DFT results

In3AlAs2P2 (Pmm2), 2 + 2 superlattice | HSE06+D3(BJ)-ATM | calculated band gap Eg 1.13 eV
WMoSe2Te2 (P3m1, No. 156) | DFT-HSE06 | calculated band gap Eg 1.05 eV